Simulation summary

CuLi₂RbS₂ (space group P6̄m2) | PBEsol (remark: doubtful) | N(E) within ~0.2 eV of EF 0.042 states/eV per atom
NiPtSi₂ (space group P4mm) | LDA | N(E) within ~0.2 eV of EF 0.268 states/eV per atom | avg. Fermi velocity vF 5.589 10⁵ m/s
NiPt (space group Pm-3m) | revPBE | N(E) within ~0.2 eV of EF 1.772 states/eV per atom | avg. Fermi velocity vF 3.064 10⁵ m/s
CN₃Ti₄ (space group Pm3̄m), at 7.5 GPa | PBEsol | N(E) within ~0.2 eV of EF 0.352 states/eV per atom | G_VRH 227.7 GPa | Young's modulus (Voigt–Reuss–Hill average) 553.9 GPa | C11 717.1 GPa | C12 129.2 GPa | C44 191.8 GPa
CGe₃ (space group P3m1), +2.4% biaxial strain parallel to (101̄0) | RPBE | N(E) within ~0.2 eV of EF 0.154 states/eV per atom
diamond-cubic Ge (space group Fd-3m) | LDA (remark: doubtful) | N(E) within ~0.2 eV of EF 0.019 states/eV per atom
Ga₂NP (space group R3m), at 12 GPa | PBE | N(E) within ~0.2 eV of EF 0.071 states/eV per atom
NiAs-type AsTi, NiAs-type starting geometry | PBE | N(E) within ~0.2 eV of EF 0.827 states/eV per atom | avg. Fermi velocity vF 2.911 10⁵ m/s | G_VRH 64.01 GPa | Young's modulus (Voigt–Reuss–Hill average) 162.2 GPa | C11 164.1 GPa | C12 64.61 GPa